DFT results

Crystal & Space group & System & Functional & Result \\
\hline
monoclinic Co$_{3}$FeSi$_{2}$ & C2/m & at 5 GPa & PBEsol+DMFT & maximum long-time d-shell magnetic moment in the paramagnetic phase 2.112 μ_B; highest instantaneous on-site magnetic moment of the d electrons 2.430 μ_B \\
tetragonal Sn$_{3}$NiSr & I4mm & - & PBEsol+DMFT & maximum long-time d-shell magnetic moment in the paramagnetic phase 0.042 μ_B; highest instantaneous on-site magnetic moment of the d electrons 0.936 μ_B; quasiparticle mass enhancement 1.075 \\
tetragonal MnMoAs & P4/nmm & +3% uniaxial strain along [100], other dimensions held & PBEsol+DMFT & maximum long-time d-shell magnetic moment in the paramagnetic phase 3.202 μ_B; highest instantaneous on-site magnetic moment of the d electrons 3.431 μ_B \\
MoAs & P63/mmc & - & PBEsol+DMFT & maximum long-time d-shell magnetic moment in the paramagnetic phase 0.107 μ_B; highest instantaneous on-site magnetic moment of the d electrons 1.737 μ_B; quasiparticle mass enhancement 1.140 \\
MnFeCo3Ni3 & Cccm & - & PBEsol+DMFT & maximum long-time d-shell magnetic moment in the paramagnetic phase 3.298 μ_B; highest instantaneous on-site magnetic moment of the d electrons 3.517 μ_B \\
Fe5Sn4Si & P4/mmm & - & PBEsol+DMFT & maximum long-time d-shell magnetic moment in the paramagnetic phase 0.476 μ_B; highest instantaneous on-site magnetic moment of the d electrons 1.738 μ_B; quasiparticle mass enhancement 1.797 \\
tetragonal CrTa$_{2}$ & I4/mmm & - & PBEsol+DMFT & maximum long-time d-shell magnetic moment in the paramagnetic phase 0.309 μ_B; highest instantaneous on-site magnetic moment of the d electrons 1.871 μ_B; quasiparticle mass enhancement 1.179 \\
CoRu5Sn6 & C2/m & - & PBEsol+DMFT & maximum long-time d-shell magnetic moment in the paramagnetic phase 0.976 μ_B; highest instantaneous on-site magnetic moment of the d electrons 1.564 μ_B; quasiparticle mass enhancement 1.921 \\